DFT results

## HfTa4Ir5 in P4/mmm
HSE06 hybrid DFT results
computed band gap: 0.0 eV